Simulation summary

With BEEF-vdW, we obtain for monoclinic CdSbP (#5) a volume of 28.2 Å³/atom. Calculations on Hf4CrAlN2 (P-6m2) with GGA-PBEsol (remark: doubtful) yield a formation energy from the elements of -0.91 eV atom⁻¹. With MACE-MPA-0 (machine-learned potential), we obtain for tetragonal MnFe$_{2}$MgN (#123) a Hill-averaged shear modulus G$_{H}$ of 73.82 GPa, an isotropic Young's modulus in the Voigt–Reuss–Hill (VRH) scheme of 186.7 GPa, an elastic stiffness c11 of 255.4 GPa, an elastic stiffness c12 of 106.5 GPa, an elastic stiffness c13 of 61.62 GPa and an elastic stiffness c33 of 228.8 GPa. Calculations on Cs2LiLuI6 (P4/mmm) (P4/mmm order with 67% unlike pairs) with DD-r2SCANH yield a calculated bandgap energy of 4.80 eV. Calculations on rhombohedral CuAg$_{3}$Al$_{3}$ (#160) with PET-OMat-S (machine-learned potential) yield a formation energy from the elements of -0.04 eV atom⁻¹. With MACE-MPA-0 (machine-learned potential), we obtain for tetragonal Sc$_{4}$AsS$_{3}$ (#139) a Hill-averaged shear modulus G$_{H}$ of 64.91 GPa, an isotropic Young's modulus in the Voigt–Reuss–Hill (VRH) scheme of 160.3 GPa, an elastic stiffness c11 of 243.7 GPa, an elastic stiffness c12 of 28.17 GPa, an elastic stiffness c13 of 27.54 GPa and an elastic stiffness c33 of 253.9 GPa. Calculations on Ba2HfBiO6 (R-3) with SevenNet-l3i5 (machine-learned potential) yield a wavenumber of the lowest-lying optical phonon at the Brillouin zone centre (negative if imaginary) of 21.72 cm^-1. With r2SCAN meta-GGA, we obtain for trigonal CoNiV$_{2}$As$_{4}$ (#164) a calculated density of 7.414 g/cm3, an average nearest-neighbor distance of 2.404 Å, an a of 3.437 Å, a c lattice constant of 11.37 Å and an average distance from the As site to its 6 nearest neighbors of 2.443 Å. With r2SCAN+SOC, we obtain for orthorhombic CaIrInSn (#36) (pressurized to 2 GPa) a volume of 21.8 Å³/atom. Calculations on tetragonal Sn$_{4}$SSe$_{2}$Te (#123) with GGA-PBEsol yield a volume of 26.9 Å³/atom. With HSE06 hybrid DFT, we obtain for trigonal Ga$_{2}$B$_{4}$N$_{5}$P (#156) a calculated bandgap energy of 0.00 eV. Calculations on orthorhombic Co$_{4}$Ni (#71) (+0.8% isotropic strain within the (100) plane) with PET-OMat-S (machine-learned potential) yield an energy relative to the unstrained structure of 1.663 meV atom⁻¹ and an average of the two in-plane principal stresses (tension taken as positive) of 3.041 GPa. With GGA-PBEsol, we obtain for trigonal Pt$_{2}$Al$_{3}$ (#164) (-2.4% uniaxial strain parallel to [0001]) a volume of 15.7 Å³/atom. Calculations on rhombohedral La$_{4}$AsSe$_{3}$ (#166) with PET-OMat-S (machine-learned potential) yield a wavenumber of the lowest-lying optical phonon at the Brillouin zone centre (negative if imaginary) of 59.99 cm^-1. With GGA-PBEsol, we obtain for orthorhombic PbRuO$_{3}$ (#62) (pressurized to 4 GPa) (remark: doubtful: the cell's symmetry or starting geometry may have kept it from a lower structure) a DOS spin polarization near E$_{F}$ of -10.89 % and a highest spin magnetic moment among all atomic sites of 0.459 Bohr magnetons. Calculations on cubic Pb2ScTaO6 (Fm-3m) with DD-RSH-CAM yield a calculated lowest direct band-gap energy E$_{dir}$ of 4.648 eV. Calculations on Sr3As2 (P-3m1) with HISS yield a calculated lowest direct band-gap energy E$_{dir}$ of 1.654 eV and a directional harmonic mean hole mass ⟨1/m$_{h}$*⟩⁻¹ of 0.353 mₑ. With HSE06+D3, we obtain for monoclinic C$_{6}$H$_{8}$N$_{2}$O$_{2}$ (#14) (-2% isotropic strain within the (010) plane) a calculated bandgap energy of 3.20 eV. With PET-MAD-S 1.6 (machine-learned potential), we obtain for CaCu4P2 (R-3m) a volume of 14.7 Å³/atom. With GGA-PBEsol, we obtain for orthorhombic Cu$_{4}$Hg$_{2}$SnGeSe$_{8}$ (#38) a calculated bandgap energy of 0.00 eV. With r2SCAN meta-GGA, we obtain for tetragonal Hf$_{3}$NbO$_{8}$ (#115) (-2.25% isotropic strain within the (001) plane) a relative change in the (001) interplanar spacing of 1.234 %. With r2SCAN+D3(BJ), we obtain for triclinic C$_{4}$H$_{6}$N$_{4}$O$_{3}$Se$_{2}$ (#2) (-2.4% isotropic strain within the (100) plane) a volume of 10.9 Å³/atom. With r2SCAN meta-GGA, we obtain for orthorhombic Hg$_{3}$BeS$_{2}$Se$_{2}$ (#35) an absorption edge at α = 10 μm⁻¹ of 2.068 eV, a R(589 nm) of 30.79 %, a real refractive index (589 nm) of 3.410, a real refractive index (193 nm) of 1.972 and an Im(ñ) at 193 nm of 1.441. With mBEEF, we obtain for rhombohedral Ru$_{3}$Te$_{2}$ (#155) a N(E) within ~0.2 eV of E$_{F}$ of 1.097 states/eV per atom.